First-principles data

Formula	Space group	System	Method	Remark	Result	experiment
CdSnO3 (cadmium metastannate)	P2_1/m, No. 11	-1.5% strain applied along the [010] axis	DFT-PBEsol	doubtful	mean high-frequency relative permittivity 4.594; directionally averaged long-wavelength refractive index 2.143	-
ZrTiSi	P4/nmm, No. 129	-	DFT-PBEsol	-	mean atomic volume 17.2 Å3/atom	-
MnTe (manganese telluride)	Cmc2_1, No. 36	+2.4% equibiaxial strain in (100)	optB88-vdW+U+SOC	-	largest single-site spin moment (m_max) 4.501 μ_B; magnitude of the largest atomic orbital magnetic moment 0.017 μ_B	unstrained MnTe (NiAs type, P63/mmc): ordered moment 5 μB (for Mn)
BeHg3Te4	P-43m	-	optB88-vdW	-	formation enthalpy -0.12 eV/atom	-
ordered SrBr0.75Cl1.25	Pm, No. 6	[100], [010] shear strain component = +1.8%	DFT-r2SCAN	-	lowest optical phonon frequency at Γ (imaginary shown as negative) 30.87 cm-1; mean high-frequency relative permittivity 2.759; directionally averaged long-wavelength refractive index 1.661	-
vulcanite CuTe	Pmmn	-	HSE06+D3(BJ)	doubtful	DOS near EF (about ±0.2 eV) 0.283 states/eV per atom	-
MgZn2Se3	P31m	-	GW (G0W0@r2SCAN)	-	calculated minimum vertical band gap 3.052 eV	-
NiAs-type PtSn	P63/mmc	+1.6% biaxial strain in the (11-20) plane	WC	-	lowest optical phonon frequency at Γ (imaginary shown as negative) 75.43 cm-1	-